Computed values

NbN (P-6m2), N-site Al (Al_{N}), element-rich limits at μ_i = μ_i(pure element) or where a vacancy formation energy reaches zero, other compounds neglected by RPBE on r2SCAN geometries (remark: not checked against measurements) => solution energy of Al under Nb-rich conditions, relative to bulk Al 5.98 eV, solution energy of Al under N-rich conditions, relative to bulk Al 7.89 eV
amorphous Nb2O5, one Ne atom, at one cell's lowest site, centred 2.75 Å from the nearest atom of the undisturbed glass, closest contact Ne to O 2.81 Å by r2SCAN on r2SCAN+rVV10 geometries (remark: not checked against measurements; a learned potential made the glass) => incorporation energy relative to the isolated gas species (negative if bound) -0.02 eV
TiAl3 (I4/mmm), Al-site Sn (Sn_{Al}), most stable of the symmetry-inequivalent sites by RPBE on r2SCAN geometries (remark: not checked against measurements) => E_sol(Sn), μ_Sn = E_bulk(Sn), μ_Al = E_bulk(Al) 0.42 eV
Ti2N (P42/mnm), Sn on Ti's site by PBEsol on r2SCAN geometries (remark: not checked against measurements) => E_sol(Sn), μ_Sn = E_bulk(Sn), μ_Ti = E_bulk(Ti) 3.92 eV
Co (Fm-3m), H trapped at a vacancy, ferromagnetic phase, 5 Co in the first shell of H, counting vacancy creation, H2 gas as the hydrogen source by RPBE (remark: not checked against measurements) => solution energy without ZPE correction 1.77 eV, solution energy E_sol including zero-point energy 1.77 eV
TiSi2 (Fddd), Ti-site Zn (Zn_{Ti}) by r²SCAN (remark: not checked against measurements) => E_sol(Zn), μ_Zn = E_bulk(Zn), μ_Ti = E_bulk(Ti) 3.73 eV
TaC (Fm-3m), Ta-site Ge (Ge_{Ta}), element-rich limits at μ_i = μ_i(pure element) or where a vacancy formation energy reaches zero, other compounds neglected by r²SCAN (remark: not checked against measurements) => solution energy of Ge under Ta-rich conditions, relative to bulk Ge 3.97 eV, solution energy of Ge under C-rich conditions, relative to bulk Ge 3.34 eV
Ru (P63/mmc), Mo substitutional (Mo_{Ru}) by RPBE on r2SCAN geometries (remark: not checked against measurements) => Mo defect formation energy (reference: elemental bulk Mo) -0.24 eV
MoP (P-6m2), P-site Co (Co_{P}), element-rich limits at μ_i = μ_i(pure element) or where a vacancy formation energy reaches zero, other compounds neglected by r²SCAN (remark: not checked against measurements) => solution energy of Co under Mo-rich conditions, relative to bulk Co 1.83 eV, solution energy of Co under P-rich conditions, relative to bulk Co 3.24 eV
IrO2 (P42/mnm), Ir-site W (W_{Ir}), element-rich limits at μ_i = μ_i(pure element) or where a vacancy formation energy reaches zero, other compounds neglected by RPBE on r2SCAN geometries (remark: not checked against measurements) => solution energy of W under Ir-rich conditions, relative to bulk W -3.35 eV, solution energy of W under O-rich conditions, relative to bulk W -5.18 eV
hybrid organosilica glass (SiCOH) with CH2 substituted for one in four bridging oxygens (simulation cell Si32C16O48H32), one Xe atom, lowest-energy interstitial site of one cell, centre 3.44 Å from the nearest pristine host atom, shortest contact with the host Xe···H 3.44 Å by rev-vdW-DF2 on r2SCAN+rVV10 geometries (remark: not checked against measurements; the glass is a bond-switching model) => incorporation energy relative to the isolated gas species (negative if bound) -0.40 eV
carbon-doped oxide (SiCOH) with one CH3 for every three Si (amorphous Si30C10O55H30 model), one NO molecule, lowest-energy interstitial site of one cell, centre 2.87 Å from the nearest pristine host atom, shortest contact with the host O···H 2.79 Å by rev-vdW-DF2 on r2SCAN+rVV10 geometries (remark: not checked against measurements; the glass is a bond-switching model; the search can miss sites where the gas takes an electron or reacts) => incorporation energy relative to the isolated gas species (negative if bound) -0.26 eV
SiO2 in a low-density amorphous state, one Ar atom, lowest-energy interstitial site of one cell, centre 3.45 Å from the nearest pristine host atom, shortest contact with the host Ar···O 3.46 Å by PBE0-D3(BJ) on r2SCAN+rVV10 geometries (remark: not checked against measurements; the glass is a bond-switching model) => incorporation energy relative to the isolated gas species (negative if bound) -0.25 eV
RuAl (Pm-3m), W on Ru's site by r²SCAN (remark: not checked against measurements) => E_sol(W), μ_W = E_bulk(W), μ_Ru = E_bulk(Ru) 1.41 eV
Y interstitial in hydrogenated amorphous silicon carbonitride (a-SiCN:H, 39 at.% H), charge state +2, E_F at midgap, averaged over the lowest-energy site of each cell by DD-PBE0 on r2SCAN geometries (remark: not checked against measurements; the glass is a bond-switching model; charge or spin leaves the guest in some cells; the glass settled further in some cells) => solution energy referenced to the isolated Y atom -2.73 eV
Ti2AlN (P63/mmc), H trapped at a vacancy of N, H coordination: 6 Ti, incl. E_f(V_N) vs. elemental N, H source: H2 gas by r²SCAN (remark: not checked against measurements) => solution energy without ZPE correction 4.08 eV, solution energy E_sol including zero-point energy 4.11 eV